Within vdW-DF-cx, Ag_Bi (3-fold site) in laitakarite (Bi4Se3) (R-3m, No. 166) (1-in-16 replacement) (remark: doubtful: it includes the strain energy of another functional's geometry) is found to have a ΔE_sub of 1.31 eV.